InSbTe2(10-10) surface (R-3m), d_slab = 3.8 Å by HISS -> computed band gap 0.00 eV
SnGeO4(110) surface (I4_1md), d_slab = 9.2 Å by HSE06 -> computed band gap 3.61 eV
GaFeCaO4 (Cmcm) by r²SCAN+rVV10 -> maximum atom-resolved spin moment 3.830 μB
Al4RuFeTi2 (P-4m2) by RPA@r²SCAN -> mixing energy relative to TiRuAl2 and TiFeAl2 in the F-43m structure 1.914 meV per atom